Task: estimate the DFT-PBEsol result for the Cr-W compound Cr3W (No. 71).
Answer: formation energy 0.1 eV per atom

Q: What does DFT (LDA) give for magnesium bismuth oxide (Mg4Bi2O) (No. 139)?
A: The theoretical band gap is 0.0 eV.

Task: estimate the DFT (r2SCAN) result for lead niobium oxide (Pb4Nb2O9) (No. 176).
Answer: formation energy -2.1 eV per atom

Q: What does PBEsol+DMFT give for the Ir-Co-Ru compound IrCo3Ru (No. 160)?
A: The largest lasting moment of a d shell in the paramagnet is 0.644 μB, the largest instantaneous moment of a d shell is 1.605 μB and the mass enhancement of the quasiparticles is 1.758.

Q: What does OFR2 give for SrAg2Sn2 (P4/nmm)?
A: The formation energy is -0.4 eV per atom.

Task: estimate the r2SCAN+SOC result for Hf3Ti3CoSeS (P-6) (+1.6% biaxial strain in the (0001) plane).
Answer: volume 17 Å³ per atom

Q: What does DFT-PBEsol give for cadmium tin sulfide (CdSnS) (No. 156) (+2.4% biaxial strain in the (0001) plane)?
A: The volume is 23 Å³ per atom.

Q: What does DFT-PBEsol give for ordered Si0.75Ge0.25C (No. 38) (at 6 GPa)?
A: The volume is 11 Å³ per atom.